When CrPt$_{3}$Se$_{8}$ [C2/m, #12] is calculated with rev-vdW-DF2, the volume is 20.6 Å³ per atom.
We ran PET-MAD-S 1.6 (machine-learned potential) on Ba$_{7}$Sc$_{3}$N$_{2}$ [I4/mmm, #139] and found that its volume is 40.6 Å³ per atom.